1. Cu3Sn2O5 (P21/c): r²SCAN+rVV10 calculated density 7.38 g/cm^3, ΔE vs. competing phases 102 meV atom⁻¹, cohesive energy per atom 4.59 eV/atom, DOS at EF 0.19 per eV per atom
2. beta-TeO2 (Pbca): diffusion Monte Carlo on cohesion (with LDA's fixed nodes) diffusion Monte Carlo cohesive energy 3.53 eV/atom [experimental value: TeO2 (P41212): cohesive energy = 3.57 eV per atom (heats of formation)]
3. Mn4Zn4Ga (I4/mmm): r²SCAN max. atomic moment 3.84 μ_B, magnetization 0.00 T, abs(P(EF)) 0.00 %, FM stabilisation energy against the most favourable competing order -14 meV per magnetic atom
4. Co3Ni3P2S (P-62m): r²SCAN (remark: the magnetic order is undecided) max. atomic moment 0.33 μ_B, magnetization 0.00 T, abs(P(EF)) 0.00 %, FM stabilisation energy against the most favourable competing order 0.0 meV per magnetic atom
5. Tl5Si2 (P-3m1), spin-restricted: r²SCAN calculated density 9.14 g/cm^3, cohesive energy per atom 2.78 eV/atom, DOS at EF 0.391 per eV per atom
6. CuAl2SbO6 (P-1), spin-restricted: r²SCAN+rVV10 calculated density 5.46 g/cm^3, cohesive energy per atom 5.46 eV/atom
7. Mg3W2H18 (R-3c): r²SCANh calculated minimum direct band gap 5.42 eV, calculated density 4.05 g/cm^3, ΔE vs. competing phases -4 meV atom⁻¹
8. Ni2Ge3O6(CO3)2 (C2/m): r²SCAN+U magnetic moment per atom 0.00 μ_B/atom
9. WMoFe2 (R3m): GGA-PBEsol (remark: the magnetic order is undecided) magnetic moment per atom 0.00 μ_B/atom
10. Fe4Pt5 (I4/mmm): r²SCAN calculated density 15.57 g/cm^3, ΔE vs. competing phases 83 meV atom⁻¹, cohesive energy per atom 5.48 eV/atom, DOS at EF 0.77 per eV per atom
11. C3Sb5As (P-3): r²SCAN+rVV10 calculated density 5.88 g/cm^3
12. FeOs2Al2 (I4/mmm): r²SCAN bulk elastic modulus 227 GPa